Computed values

crystal & space group & method & remark & energy relative to the P42/nmc structure [meV/atom] \\
\hline
baddeleyite-type hafnium oxide & - & r2SCAN+D3(BJ) & - & -43.61 \\
zirconium diselenide & Fm$\bar{3}$m & SevenNet-0 (machine-learned potential) & doubtful: it includes the strain energy of another functional's geometry & -12.65 \\